{"compound": "Zn2SnGeO6", "space_group": "R3", "method": "MACE-MPA-0+D3(BJ) (machine-learned potential)", "average volume per atom [Å³/atom]": 10.6}